Computed values

Compound & Symmetry & System & Method & Remark & Result & measured \\
\hline
CdI2-type hafnium diselenide & - & under biaxial strain of -3.6% in the (0001) plane & rVV10 & - & frequency of the lowest Γ-point optical mode (negative values denote imaginary frequencies) 92.01 cm^-1 & - \\
MgSSeZn & P6$_3$mc & - & DFT (PBEsol) & - & frequency of the lowest Γ-point optical mode (negative values denote imaginary frequencies) 38.02 cm^-1; lattice thermal conductivity (κ$_{xx}$ + κ$_{yy}$ + κ$_{zz}$)/3 at 300 K 12.33 W/m·K; lattice thermal conductivity perpendicular to the c axis at 300 K 14.15 W/m·K; c-axis lattice thermal conductivity at 300 K 8.692 W/m·K; directionally averaged lattice thermal conductivity at 300 K without isotope scattering 12.83 W/m·K & - \\
Ge3CO8 & P1 & on the lattice of Si3CO8 & hybrid DFT (HSE06) & - & frequency of the lowest Γ-point optical mode (negative values denote imaginary frequencies) 23.74 cm^-1 & - \\
Ga$_2$ZnZr & P4/mmm & at 1.5 GPa & DFT (PBEsol) & - & frequency of the lowest Γ-point optical mode (negative values denote imaginary frequencies) 125.8 cm^-1 & - \\
CdRu3SiGe & No. 139 & at the lattice parameters of Ru3ZnSiGe & PET-OMat-S (machine-learned potential) & - & frequency of the lowest Γ-point optical mode (negative values denote imaginary frequencies) 19.71 cm^-1 & - \\
aluminum nitride (AlN) & - & shear strain of +2.25% between the [0001] and [11$\bar{2}$0] directions & DFT (PBEsol) & - & frequency of the lowest Γ-point optical mode (negative values denote imaginary frequencies) 235.2 cm^-1; one-third of the trace of the high-frequency dielectric tensor 4.567; orientationally averaged refractive index in the long-wavelength limit 2.137 & unstrained AlN (P63mc): electronic permittivity 4.6; unstrained AlN (wurtzite, P63mc): refractive index 2.2 (300 K) \\
MgTi5 & P-6m2 & at 10 GPa & hybrid DFT (HSE06) & - & frequency of the lowest Γ-point optical mode (negative values denote imaginary frequencies) 55.63 cm^-1 & - \\
GaO$_4$Sr$_2$ & I4/mmm & in the unit cell of Sr$_2$AlO$_4$ & DFT (PBEsol) & - & frequency of the lowest Γ-point optical mode (negative values denote imaginary frequencies) 122.1 cm^-1 & - \\
AuBr$_2$ClRb$_4$ & P2/m & - & DFT (PBEsol) & - & frequency of the lowest Γ-point optical mode (negative values denote imaginary frequencies) 28.18 cm^-1; one-third of the trace of the high-frequency dielectric tensor 2.823; orientationally averaged refractive index in the long-wavelength limit 1.680 & - \\
CdHg$_2$Se$_5$Zn$_2$ & R3m & under biaxial strain of +1.2% in the (0001) plane & DFT (r2SCAN) & - & frequency of the lowest Γ-point optical mode (negative values denote imaginary frequencies) 18.05 cm^-1 & - \\
LuN$_3$Y$_2$ & Imm2 & - & hybrid DFT (HSE06) & - & frequency of the lowest Γ-point optical mode (negative values denote imaginary frequencies) 119.6 cm^-1 & - \\
CdS$_4$Zn$_3$ & Amm2 & biaxially strained by +1.6% in the (001) plane, cell otherwise fixed & DFT (PBEsol) & - & frequency of the lowest Γ-point optical mode (negative values denote imaginary frequencies) 53.67 cm^-1; one-third of the trace of the high-frequency dielectric tensor 6.228; orientationally averaged refractive index in the long-wavelength limit 2.496 & - \\
HfPtS$_6$Zr & P3m1 & under biaxial strain of +2.25% in the (0001) plane & r²SCAN+D3(BJ) & - & frequency of the lowest Γ-point optical mode (negative values denote imaginary frequencies) 22.91 cm^-1 & - \\
ZrVIr & Imma & - & DFT (PBEsol) & - & frequency of the lowest Γ-point optical mode (negative values denote imaginary frequencies) 112.2 cm^-1; electron-phonon coupling strength λ 0.430; electron mean free path at 300 K 4.311 nm & - \\
CsCuK$_4$O$_2$Se & P4/mmm & +0.75% uniaxial strain parallel to [001] & DFT (PBEsol) & - & frequency of the lowest Γ-point optical mode (negative values denote imaginary frequencies) 50.61 cm^-1 & - \\
InPt$_2$SiSr$_2$ & P4mm & - & hybrid DFT (HSE06) & - & frequency of the lowest Γ-point optical mode (negative values denote imaginary frequencies) -41.76 cm^-1 & - \\
CuGaPd$_2$ & Fm$\bar{3}$m & - & DFT (PBEsol) & - & frequency of the lowest Γ-point optical mode (negative values denote imaginary frequencies) 143.9 cm^-1 & - \\
CdPb$_3$S$_2$Se$_2$ & R3m & -1.5% uniaxial strain parallel to [11$\bar{2}$0] & hybrid DFT (HSE06) & - & frequency of the lowest Γ-point optical mode (negative values denote imaginary frequencies) 26.01 cm^-1 & - \\
Ge$_2$NY$_4$ & I4/mmm & - & DFT (PBEsol) & - & frequency of the lowest Γ-point optical mode (negative values denote imaginary frequencies) 96.03 cm^-1 & - \\
Cu$_3$RbSSe & P3m1 & - & MACE-MPA-0 (machine-learned potential) & - & frequency of the lowest Γ-point optical mode (negative values denote imaginary frequencies) 58.37 cm^-1 & - \\
ZrSn2S4Se2 & P3m1 & at 2 GPa & HSE06+D3(BJ) & - & frequency of the lowest Γ-point optical mode (negative values denote imaginary frequencies) 33.29 cm^-1 & - \\
Hg$_5$Se$_4$Te & R3m & +2.4% axial strain along [0001] at fixed cross-section & SevenNet-0 (machine-learned potential) & - & frequency of the lowest Γ-point optical mode (negative values denote imaginary frequencies) 15.06 cm^-1 & - \\
zirconium monotelluride (ZrTe) & P4/nmm & biaxially strained by +2.4% in the (001) plane, cell otherwise fixed & DFT (LDA) & doubtful & frequency of the lowest Γ-point optical mode (negative values denote imaginary frequencies) 43.80 cm^-1 & - \\
Lu2TaNbSe8 & C2 & - & DFT (PBEsol) & - & frequency of the lowest Γ-point optical mode (negative values denote imaginary frequencies) 44.54 cm^-1 & - \\